Simulation summary

We ran PET-OMat-S (machine-learned potential) on I substituting for Te in NiIn2Te4 (I-4) (1 in 20) and found that its substitution energy is -0.26 eV.
When NaH₃O₂ (Pbca, orthorhombic) is calculated with HISS, the average electron effective mass is 0.51 m₀.
When the Ca₂Zr₃O₈ (100) surface (C2/m, monoclinic) (10.5 Å film) is calculated with DFT-LDA, the electron affinity χ is 0.54 eV.
We ran GGA-PBEsol on a neutral N-on-P antisite in InB₄N₄P (R3m, rhombohedral) (40-atom cell) and found that its density of states within about 0.4 eV of the Fermi energy is 0.154 states/eV per atom.
We ran DFT-LDA on Ti₄TaRu (C2/m, monoclinic) (remark: doubtful: it includes the strain energy of another functional's geometry) and found that its ΔE_f is -0.23 eV per atom.
We ran HSE06 hybrid DFT on Sb replacing Ge in Mg₂AgGeTe₄ (I4̄2m, tetragonal) (1 in 5) and found that its substitution energy is 0.12 eV.
We ran MACE-MPA-0+D3(BJ) (machine-learned potential) on the Li₂AgAsS₄ (100) surface (I4̄2m, tetragonal) (5.5 Å film) and found that its E_surf is 0.69 J/m^2.
When BaBe₂ZnB₂O₆F₂ (P3̄, trigonal) is calculated with B3LYP, the calculated width of the largest electronic gap close to E_F is 7.583 eV and the calculated energy gap between occupied and unoccupied states is 7.583 eV.
We ran GGA-PBEsol on Pb substituting for Nb (12-fold site) in Nb3B2 (P4/mbm) (8.33% Pb) and found that its density of states within about 0.4 eV of the Fermi energy is 0.384 states/eV per atom.
We ran HSE06 hybrid DFT on Cl substituting for Se (site 3 of 3) in Mg3Zn5S5Se3 (Pm) (1 in 6) and found that its substitution energy is 1.63 eV.
When a neutral Ga vacancy (site 2 of 2) in InGa₆N₇ (R3, rhombohedral) (28-atom cell, from the pure elements) is calculated with SevenNet-0 (machine-learned potential), the formation energy is 7.41 eV.
When Ti substituting for Hf (site 2 of 2) in Hf3Ta2NbC6 (P-3m1) (1 in 9) is calculated with r2SCAN meta-GGA, the cell parameter a is 3.202 Å, the unit-cell parameter c is 15.74 Å, the average of the 6 shortest interatomic distances from the doping site is 2.257 Å and the change in average atomic volume is -0.938 %.
When Co₄Ni₃ (P6₃/m, hexagonal) is calculated with PET-OMat-S (machine-learned potential), the elastic modulus C44 is 77.67 GPa, the Poisson's ratio (Hill) is 0.272, the longitudinal acoustic velocity (polycrystalline average) is 5.749 km/s, the transverse elastic wave velocity in the polycrystal is 3.219 km/s and the Debye temperature from elastic wave velocities is 482.9 K.
When a neutral Sn-on-C antisite in Ti₃SnC (Cmcm, orthorhombic) (30-atom cell, from the pure elements) is calculated with OFR2 (remark: doubtful: it includes the strain energy of another functional's geometry), the formation energy is 6.33 eV.
When YMn₂B₂ (I4/mmm, tetragonal) is calculated with HSE06 hybrid DFT, the magnetization M is 0.93 μB/atom.
When the (0001) surface of TaGe2 (P6222) (4.5 Å film) is calculated with r2SCAN meta-GGA, the density of states within about 0.2 eV of the Fermi energy is 0.540 states/eV per atom.